First-principles data

Mg2Zn3Se4Te (Imm2, No. 44), at p = 6 GPa by DFT-r2SCAN => largest Zn–ligand distance in the first coordination shell 2.541 Å, relative volume variation -8.611 %
Ba2MgCdZn2Se6 (C2/m, No. 12), -0.8% equibiaxial strain in (010) by DFT-r2SCAN => largest Zn–ligand distance in the first coordination shell 2.515 Å, out-of-plane strain normal to (010) 0.469 %
Mg2ZnO3 (Cc, No. 9), -2.4% equibiaxial strain in (001) by DFT-r2SCAN => largest Zn–ligand distance in the first coordination shell 1.973 Å, out-of-plane strain normal to (001) 1.602 %
LaZnAl (Imm2) by DFT-r2SCAN => largest Zn–ligand distance in the first coordination shell 2.941 Å
MgZnO2 (Pmmn), at 12 GPa by DFT-r2SCAN => largest Zn–ligand distance in the first coordination shell 2.112 Å, relative volume variation -5.697 %
Cu2ZnSnSe3Te (Cm, No. 8), +1.2% equibiaxial strain in (001) by DFT-r2SCAN => largest Zn–ligand distance in the first coordination shell 2.647 Å, out-of-plane strain normal to (001) -1.468 %
Cd4Zn2Se2Te3S (P1), -1% biaxial strain in the (100) plane by DFT-HSE06 => largest Zn–ligand distance in the first coordination shell 2.673 Å, out-of-plane strain normal to (100) 0.725 %
MgZn2In2Se6 (P1, No. 1) by DFT-HSE06 => largest Zn–ligand distance in the first coordination shell 2.559 Å
Zn2HfO4 (C2/m), +0.5% biaxial strain in the (010) plane by DFT-HSE06 => largest Zn–ligand distance in the first coordination shell 2.058 Å, out-of-plane strain normal to (010) -0.347 %
C2H6Zn (P2_1/c, No. 14), at p = 1 GPa by HSE06+D3 => largest Zn–ligand distance in the first coordination shell 1.934 Å, relative volume variation -9.338 %
barium zinc oxide (Cmcm, No. 63), +1% equibiaxial strain in (010) by DFT-r2SCAN => largest Zn–ligand distance in the first coordination shell 2.016 Å, out-of-plane strain normal to (010) -0.738 %
Zn6S5Te (Cm), +1% uniaxial strain along [010] by DFT-HSE06 => largest Zn–ligand distance in the first coordination shell 2.597 Å, average transverse strain -0.285 %
La2Pt4ZnAg3 (C222), -1% biaxial strain in the (100) plane by DFT-r2SCAN => largest Zn–ligand distance in the first coordination shell 2.859 Å, out-of-plane strain normal to (100) 1.143 %
Ru2Cu2Zn3Cd (Fmmm) by DFT-r2SCAN => largest Zn–ligand distance in the first coordination shell 2.846 Å
ZnTaVO6 (P1) by DFT-PBEsol => largest Zn–ligand distance in the first coordination shell 1.998 Å
SrCaY2Au4Zn4 (C2/m), -2.4% biaxial strain in the (001) plane by DFT-r2SCAN => largest Zn–ligand distance in the first coordination shell 2.636 Å, out-of-plane strain normal to (001) 2.591 %
TlInZnSiTe4 (I222, No. 23), uniaxial strain ∥ [100]: +1% by DFT-HSE06 => largest Zn–ligand distance in the first coordination shell 2.700 Å, average transverse strain -0.249 %
CdZn2S3 (Cc, No. 9), at p = 2 GPa by DFT-r2SCAN => largest Zn–ligand distance in the first coordination shell 2.335 Å, relative volume variation -2.591 %
Zn2Sn2As3Sb (C2, No. 5), -2.4% equibiaxial strain in (001) by DFT-r2SCAN => largest Zn–ligand distance in the first coordination shell 2.592 Å, out-of-plane strain normal to (001) 1.981 %
MgRhZn (Amm2, No. 38), +2% equibiaxial strain in (100) by DFT-r2SCAN => largest Zn–ligand distance in the first coordination shell 3.156 Å, out-of-plane strain normal to (100) -1.413 %
BeZnSeTe (Pmm2, No. 25), uniaxial strain ∥ [001]: +0.5% by DFT-r2SCAN => largest Zn–ligand distance in the first coordination shell 2.597 Å, average transverse strain -0.162 %
HgZn3S2Se2 (Pm, No. 6), uniaxial strain ∥ [100]: +2% by DFT-HSE06 => largest Zn–ligand distance in the first coordination shell 2.529 Å, average transverse strain -0.498 %
Zn3Se2Te (Imm2, No. 44), +1.5% equibiaxial strain in (001) by DFT-r2SCAN => largest Zn–ligand distance in the first coordination shell 2.646 Å, out-of-plane strain normal to (001) -1.751 %
HfCoZn (Cmcm, No. 63), uniaxial strain ∥ [100]: +0.75% by DFT-r2SCAN => largest Zn–ligand distance in the first coordination shell 2.516 Å, average transverse strain -0.264 %
Zn3CdSSe2Te (P1, No. 1), uniaxial strain ∥ [001]: +0.8% by DFT-r2SCAN => largest Zn–ligand distance in the first coordination shell 2.619 Å, average transverse strain -0.240 %
SrMgZn2F8 (Cmmm, No. 65), +1.6% equibiaxial strain in (001) by DFT-r2SCAN => largest Zn–ligand distance in the first coordination shell 2.126 Å, out-of-plane strain normal to (001) -1.194 %
Zn2AlBiO6 (R3, No. 146), -2% equibiaxial strain in (11-20) by DFT-r2SCAN (remark: doubtful: the result may have an error that comes from the set-up or the analysis) => largest Zn–ligand distance in the first coordination shell 2.279 Å
Hg2MnZnS2Se2 (P1), +1.5% biaxial strain in the (001) plane by DFT-r2SCAN => largest Zn–ligand distance in the first coordination shell 2.494 Å, out-of-plane strain normal to (001) -1.234 %